{"compound": "trigonal MnNi3Ga2", "space_group": "No. 164", "method": "vdW-DF2", "DOS near EF (about ±0.2 eV) [states/eV per atom]": 0.622, "spin polarisation near the Fermi level [%]": -30.80, "highest spin moment of any atom [μB]": 3.187}
{"compound": "orthorhombic Ba2Pt3PdGa4", "space_group": "No. 21", "system": "neutral platinum-on-gallium antisite (Pt_Ga) (site 2 of 3), 30-atom cell", "method": "MVS", "DOS near EF (about ±0.4 eV) [states/eV per atom]": 0.484}
{"compound": "monoclinic Hf2SeTe3", "space_group": "No. 6", "system": "two-dimensional structure, 3 layers", "method": "HISS", "remark": "doubtful", "ionization energy [eV]": 5.24}
{"compound": "FeRuAg2O8", "space_group": "I-4", "method": "DFT-PBEsol", "mean atomic volume [A^3/atom]": 11.9}
{"compound": "Ta2SnSe4", "space_group": "Imm2", "system": "(100) surface, 8.5 Å film", "method": "hybrid DFT (HSE06)", "remark": "doubtful: it includes the strain energy of another functional's geometry", "surface energy σ [J/m^2]": 0.87}
{"compound": "Ni2TeSe3", "system": "neutral vacancy on the nickel sublattice (V_Ni) (next to 4 Se and 2 Te) in a sheet, 36-atom cell", "method": "DFT (r2SCAN)", "E_vac − EF [eV]": 4.94}
{"compound": "rhombohedral Mg4Pt2Ag", "space_group": "No. 166", "system": "neutral interstitial silver (Ag_i), 28-atom cell", "method": "vdW-DF2", "DOS near EF (about ±0.4 eV) [states/eV per atom]": 0.327}
{"compound": "C38-type manganese aluminum germanide", "system": "tin incorporated on the germanium sublattice (Sn_Ge), 25% Sn", "method": "WC", "DOS near EF (about ±0.4 eV) [states/eV per atom]": 0.528, "spin polarisation near the Fermi level [%]": -41.18, "total spin moment per cell [μB]": 6.599, "highest spin moment of any atom [μB]": 1.668}
{"compound": "trigonal SrAlSiH", "space_group": "No. 156", "system": "(11-20) surface plane, 16.8 Å film", "method": "DFT (r2SCAN)", "ionization energy [eV]": 4.15}
{"compound": "tetragonal SrY2Sn9", "space_group": "No. 123", "system": "neutral vacancy on the tin sublattice (V_Sn) (site 3 of 4), 24-atom cell, from the pure elements", "method": "DFT (r2SCAN)", "remark": "doubtful", "formation energy [eV]": 0.54}
{"compound": "epsilon-InSe", "space_group": "P-6m2", "system": "Fe substituting for Se (site 1 of 2), 25% Fe", "method": "r²SCAN+rVV10", "unit cell dimension a [Å]": 3.892, "unit-cell parameter c [Å]": 15.97, "average of the 3 shortest interatomic distances from the doping site [Å]": 2.596, "change in cell volume per atom [%]": -11.05}
{"compound": "tetragonal Ba4SrAu2O8", "space_group": "No. 139", "system": "lanthanum incorporated on the barium sublattice (La_Ba), 1 in 12", "method": "optPBE-vdW", "remark": "doubtful", "total spin moment per cell [μB]": 0.487, "highest spin moment of any atom [μB]": 0.089}
{"compound": "NaBaAgSnSe4", "space_group": "I-4", "method": "PBEsol+D3(BJ)+SOC", "lowest optical-branch frequency at the BZ center (negative for an imaginary mode) [cm⁻¹]": 30.13}
{"compound": "CdHg2S3", "space_group": "Imm2", "system": "(100) surface, 6.2 Å film", "method": "MACE-MPA-0 (machine-learned potential)", "surface energy σ [J/m^2]": 0.25}
{"compound": "TaWMo2", "system": "(010)-oriented film, about 9 Å thick (on the ordered crystal's own axes), with Ru for the outermost Mo", "method": "hybrid DFT (HSE06)", "calculated electronic band gap [eV]": 0.00}
{"compound": "rhombohedral Zr3N2", "space_group": "No. 160", "method": "HISS", "calculated electronic band gap [eV]": 0.00}
{"compound": "rhombohedral Y8GeP3Se4", "space_group": "No. 166", "system": "sulfur incorporated on the phosphorus sublattice (S_P), 1 in 6", "method": "DFT (r2SCAN)", "DOS near EF (about ±0.4 eV) [states/eV per atom]": 0.311}
{"compound": "wurtz-stannite Ag2CdGeS4", "system": "molybdenum incorporated on the silver sublattice (Mo_Ag), 1 in 8", "method": "BEEF-vdW", "remark": "doubtful: it includes the strain energy of another functional's geometry", "ΔE_sub [eV]": 2.00}
{"compound": "tetragonal zinc carbodiimide (ZnCN2)", "space_group": "No. 122", "system": "(110) surface plane, 12.4 Å film", "method": "EV93", "CBM depth below vacuum [eV]": 2.15}
{"compound": "orthorhombic Zr3Co4Ge2Si2", "space_group": "No. 71", "system": "neutral vacancy on the zirconium sublattice (V_Zr) (12-fold site), 33-atom cell", "method": "HISS", "DOS near EF (about ±0.4 eV) [states/eV per atom]": 0.317}
{"compound": "cubic ScPdNiGa", "space_group": "No. 216", "system": "neutral scandium-on-palladium antisite (Sc_Pd), 32-atom cell", "method": "TASK", "DOS near EF (about ±0.4 eV) [states/eV per atom]": 0.545}
{"compound": "chalcopyrite copper thiogallate", "space_group": "No. 122", "method": "HLE17", "calculated maximum gap around the Fermi energy [eV]": 1.641, "calculated energy separation between the highest filled and lowest empty states [eV]": 1.641, "measured": "band gap 2.5 eV (77 K, direct, A transition, E parallel c, wavelength derivative reflectivity)"}
{"compound": "rhombohedral Mn2Fe3Ge3", "space_group": "No. 166", "method": "DFT (r2SCAN)", "magnetic moment [Bohr magnetons per atom]": 1.51}
{"compound": "tetragonal Ta4Rh5In", "space_group": "No. 123", "system": "(110) surface plane, 6.1 Å film", "method": "DFT (r2SCAN)", "surface energy σ [J/m^2]": 2.39}
{"compound": "Ta2V2GaGe", "space_group": "C2/m", "method": "BEEF-vdW", "remark": "doubtful: it includes the strain energy of another functional's geometry", "ΔH_mix relative to TaVGa (Imma) and TaVGe (Imma) [meV/atom]": -17}
{"compound": "TaAsTe", "space_group": "Immm", "system": "(100) surface, 3.6 Å film", "method": "DFT-PBEsol", "E_vac − EF [eV]": 4.22}
{"compound": "L12 MnPd3", "system": "neutral palladium-on-manganese antisite (Pd_Mn), 32-atom cell", "method": "MVS", "DOS near EF (about ±0.4 eV) [states/eV per atom]": 0.762, "highest spin moment of any atom [μB]": 4.199}
{"compound": "trigonal In5AlN3P3", "space_group": "No. 156", "system": "neutral interstitial fluorine (F_i), 36-atom cell", "method": "DFT (LDA)", "DOS near EF (about ±0.4 eV) [states/eV per atom]": 0.128}
{"compound": "monoclinic Sr2AuCu", "space_group": "No. 11", "system": "(100) surface plane, 11.5 Å film", "method": "r²SCAN+SOC", "remark": "doubtful: it includes the strain energy of another functional's geometry", "surface energy σ [J/m^2]": 0.58}
{"compound": "MnSn4", "space_group": "Fmmm", "method": "hybrid DFT (HSE06)", "DOS near EF (about ±0.4 eV) [states/eV per atom]": 0.378, "highest spin moment of any atom [μB]": 3.761}
{"compound": "TiV2", "space_group": "I4/mmm", "method": "MEAM (force field)", "remark": "doubtful: it relaxed to a cell whose proportions differ from the given one's by over 8%", "bulk modulus B0 [GPa]": 158}
{"compound": "monoclinic Mo4S7Te", "space_group": "No. 8", "system": "neutral tellurium-on-sulfur antisite (Te_S) (site 5 of 7), 24-atom cell", "method": "DD-PBE0", "calculated maximum gap around the Fermi energy [eV]": 1.088, "calculated energy separation between the highest filled and lowest empty states [eV]": 1.088}